{"formula": "an O vacancy with added F near the interface of Al2O3 on In-terminated InAs(001)", "case": "0.4 Å into the amorphous Al2O3 from interface 1, the upper cation-terminated (001) face of InAs against Al2O3", "xc": "HSE06", "remark": "one site in one model", "net spin moment (charge state +1) [μB]": 0.00, "length of the F atom's shortest bond, to Al (charge state +1) [Å]": 1.780, "intrinsic atomic orbital (IAO) charge of the F atom (charge state +1) [e]": -0.54}
{"formula": "aqueous conversion of [Hg(CH2N5)2(H2O)3] (square pyramidal, singlet, ligand bound by 2 ring N) to [Hg(CH2N5)2(H2O)2] (seesaw, singlet, ligand bound by 2 ring N)", "case": "balanced by liquid water; ligand, in any protonation state: 5-aminotetrazolate", "xc": "ωB97M-V/SMD//B3LYP-D4 with 12 explicit outer waters and a learned potential's vibrations", "remark": "not checked against measurements; unsure by about 10 kJ/mol", "standard Gibbs energy change at 25 °C [kJ/mol]": 1.0}
{"formula": "hydroxylated (0001) slab of wurtzite ZnO (bridging OH: 5.6 nm⁻²)", "case": "surface O atom (bonded to 3 Zn, and to Zn of the adsorbate; level with the adsorbate-free surface's top heavy atom) beside the adsorbed product of the step O-H* + ZnMe2 → O-ZnMe* + CH4, at a coverage of 0.92/nm²", "xc": "r2SCAN+rVV10", "remark": "the slab has an unscreened polarization field; the product may have lower forms", "shortest bond length O-Zn [Å]": 2.04, "longest bond length O-Zn [Å]": 2.19, "bond length O-Zn (to the adsorbate) [Å]": 1.85}
{"formula": "a-Ga-Zn-O (cation ratio Ga:Zn = 1:5)", "case": "Ga atom (neighbours O at 1.82, 1.83 and 1.85 Å; nearest metal Zn at 2.68 Å; 2.71 Å from the defect) at an O vacancy holding one H (charge 0; as H on metal; the missing O was bonded to 1 Ga and 2 Zn; nearest metals Zn at 1.8 Å, Zn at 2.1 Å, Zn at 2.7 Å, Ga at 2.7 Å and Zn at 2.8 Å)", "xc": "r2SCAN", "remark": "a learned potential made the glass; this form is never the stable one in HSE06", "net s spin on the atom (in its PAW sphere) [electrons]": 0.042, "net p spin on the atom (in its PAW sphere) [electrons]": 0.063, "net d spin on the atom (in its PAW sphere) [electrons]": 0.023}
{"formula": "zinc-blende AlAs", "sg": "F-43m", "case": "Be_Al-Si_Al pair, charge 0, Cs symmetry, local vibrational mode: the 3rd highest of 3", "xc": "r2SCAN", "remark": "may lie within the host's longitudinal optical band", "isotope shift of the harmonic wavenumber (³⁰Si in place of ²⁸Si at the defect's Si) [cm-1]": -0.7}
{"formula": "monoclinic HfO2(010) film with Mo(110) top and bottom electrodes and 5.6 × 10¹⁴ cm⁻² of extra oxygen", "case": "interstitial H (1.6 Å into the monoclinic HfO2(010) from the electrode's outer plane; nearest its centre are H at 0.0 Å, Mo at 1.8 Å and Hf at 2.0 Å) in a stack", "xc": "PBEsol on r2SCAN geometries", "remark": "atoms' shifts narrowly missed their lab check; one small model of the interface", "initial-state Mo 3d binding-energy shift caused by the defect (one atom 3.5 Å from the defect's centre, the lower in value of 2 sorts there) [eV]": -0.02, "initial-state Mo 3d binding-energy shift caused by the defect (one atom 3.5 Å from the defect's centre, the higher in value of 2 sorts there) [eV]": 0.04, "initial-state O 1s binding-energy shift caused by the defect (one atom 3.6 Å from the defect's centre) [eV]": -0.07}
{"formula": "P on Ta's site in amorphous Ni50Ta50", "case": "mean over sites", "xc": "r2SCAN", "remark": "a learned potential made the glass", "Bader charge of P [e]": -1.26, "Bader volume of P [Å³]": 16.9, "magnetic moment of P [μB]": 0, "distance from P to its nearest atom [Å]": 2.24}
{"formula": "α-cristobalite SiO2(101) with 4.9 single silanols per nm²", "case": "band of the Si-O stretch of OH bonded to Si (mixed with the motion of the slab's own bonds; bend of OH bonded to Si; the higher in wavenumber of 2 such; 2 modes per cell) at the reacting site after the step O-H* + SiMe2(NMe2)2 → O-SiMe2(NMe2)* + HNMe2, 1.6 nm² cell", "xc": "PBEsol", "remark": "the product may have lower forms", "mean length of the stretching bonds [Å]": 1.626}
{"formula": "the gas-phase silylation Ta(CH3O)5 + Si2H6 → Ta(CH3O)4(SiH3) + SiH3OCH3", "xc": "transition-state theory with Eckart tunneling on ωB97M-V//ωB97X-D3(BJ)", "remark": "not checked against measurements", "log10 of the reaction probability per collision (100 °C, high-pressure limit)": -17.5, "log10 of the reaction probability per collision (200 °C, high-pressure limit)": -15.2, "log10 of the reaction probability per collision (300 °C, high-pressure limit)": -13.7, "log10 of the reaction probability per collision (400 °C, high-pressure limit)": -12.6}
{"formula": "pristine (110) facet of W", "case": "ordered monolayer of the phosphonic acid C7H9O3P (R-PO(OH)2 → RPO3H* + ½ H2, R = benzyl)", "xc": "rev-vdW-DF2", "remark": "not checked against measurements; a small difference, which magnifies errors", "reaction energy per added molecule (on going from 3.54 to 4.04 per nm², negative if favourable) [eV]": -3.3, "reaction energy per added molecule (on going from 4.04 to 4.72 per nm², negative if favourable) [eV]": -2.4}
{"formula": "antipolar o-ZrO2 (Pbca) with 12.5% Ho cation substitution compensated by 3.12% vacancies on the O sublattice", "case": "zero stress, one Zr28Ho4O62 special quasirandom structure (SQS)", "xc": "LDA", "remark": "not checked against measurements; a more distorted form of the stress-free polar phase is lower", "energy relative to the polar Pca21 phase [meV per formula unit]": -20.1}
{"formula": "third transition structure of acid hydrolysis by H3O⁺ of the Si-N bond of Si(OH)3-NHSiH3 (silicon nitride cluster model) in water", "case": "4 further explicit waters, etchant at 1 mol/L, associative path; at this point: Si-N breaks", "xc": "ωB97M-V/SMD//B3LYP-D4", "Si-N Wiberg bond order (bond to the leaving group)": 0.23, "intrinsic atomic orbital charge on the central Si [e]": 1.90, "intrinsic atomic orbital charge on the leaving N [e]": -0.97}
{"formula": "an extra Ru atom in amorphous WO3", "case": "charge +2, Fermi level at mid-gap, mean over cells' lowest sites", "xc": "DD-PBE0 on r2SCAN geometries", "remark": "not checked against measurements; a learned potential made the glass; the glass settled further in some cells; this method may prefer other sites", "solution energy (against a free Ru atom) [eV]": -7.12}
{"formula": "wz-Al0.75Sc0.25N alloyed with As at an anion fraction of 2.08%", "case": "no applied stress, one quasirandom Al36Sc12N47As supercell, lowest-energy route found for polarity inversion of 48 f.u., path unconstrained", "xc": "r2SCAN+rVV10", "volume per cation site (at the transition state) [Å³]": 23.06, "c/a ratio (at the transition state)": 1.538, "computed band gap (at the transition state) [eV]": 2.9}
{"formula": "trisilylamine adsorbed on bare GaAs(110)", "case": "coverage 0.74 per nm², intact", "xc": "ωB97M-V//r2SCAN+rVV10", "remark": "the same calculation in r2SCAN+rVV10 missed its lab check", "adsorption energy (negative if bound) [eV]": -0.86}
{"formula": "4H-SiC(11-20) with an overlayer of SiO2", "case": "C atom (bonded to 3 Si at 1.75 to 1.78 Å; 2.9 Å from the defect's centre; 1.0 Å into the 4H-SiC from the interface) at a C vacancy (charge 0; 2.2 Å into the 4H-SiC from the interface) in a stack", "xc": "PBEsol ΔSCF on HSE06 geometries", "remark": "atoms' shifts narrowly missed their lab check; one small model of the interface; atoms move off their sites", "core-level C 1s binding-energy shift (relative to the same atom without the defect) [eV]": -3.59, "initial-state part of the C 1s shift (relative to the same atom without the defect) [eV]": -3.26, "final-state (screening) part of the C 1s shift (relative to the same atom without the defect) [eV]": -0.33}